At the HSE06 level, Ga_Al (next to 2 Co and 6 Ru) in Ru2CoAl3 (Fmmm) (1 in 12) (remark: doubtful: it includes the strain energy of another functional's geometry) shows a substitution energy of 0.7 eV. According to HSE06, Mo_W in VW2CN2 (P-6m2) (1 in 8) has a substitution energy of -0.2 eV. According to r2SCAN, In_Si in stannite Cu2ZnSiTe4 (I-42m) (1 in 4) has a substitution energy of -0.8 eV. At the PBEsol level, Ag_Cu (site 2 of 2) in copper(II) tantalate (CuTa2O6) (Immm) (1 in 4) (remark: doubtful: the cell isn't fully relaxed) shows a substitution energy of 1.1 eV. According to r2SCAN, H_F in cubic scandium trifluoride (1 in 24) has a substitution energy of 5.4 eV. At the PBEsol level, Cd_In in MgCuInTe3 (Cm) (1 in 6) shows a substitution energy of 0.2 eV. At the r2SCAN level, Au_Cr in MoSi2-type Cr2Al (1 in 18) shows a substitution energy of 0.4 eV. At the r2SCAN+D4 level, O_S (site 2 of 3) in CZSiS (Cu2ZnSiS4) (Pmn21) (1 in 16) shows a substitution energy of -1.4 eV. At the vdW-DF level, N_S (site 2 of 3) in Pb2SSe (Pm) (1 in 6) (remark: doubtful: it includes the strain energy of another functional's geometry) shows a substitution energy of 3.8 eV. At the PET-OMat-S (machine-learned potential) level, B_C (next to 3 V and 3 Zr) in Zr3VIn2C2 (P3m1) (1 in 8) shows a substitution energy of 0.6 eV. At the PBEsol level, W_Ti in Ti2AlC MAX phase (P63/mmc) (1 in 16) shows a substitution energy of 0.6 eV. According to r2SCAN+rVV10, Pt_Cu in Co3CuAl4 (P2/m) (1 in 4) has a substitution energy of -1.3 eV. At the optPBE-vdW level, Au_Pd in LaPd (Pnma) (1 in 16) (remark: doubtful: it includes the strain energy of another functional's geometry) shows a substitution energy of 0.0 eV. According to r2SCAN, As_S (site 1 of 5) in 15R-zinc(II) sulfide (1 in 15) has a substitution energy of 2.8 eV. At the HSE06 level, Pb_Ga (site 2 of 2) in CaGa4O7 (C2/c) (1 in 8) (remark: doubtful: it includes the strain energy of another functional's geometry) shows a substitution energy of 4.2 eV. At the HSE06 level, Rh_In in indium(II) sulfide (InS) (Pnnm) (1 in 16) shows a substitution energy of 1.2 eV.